| crystal | space group | functional | Fe magnetic moment [μ_B] | B magnetic moment [μ_B] |
|---|---|---|---|---|
| Fe2Rh5ZnB2 | P4/mbm | DFT-r2SCAN | 3.51 | -0.04 |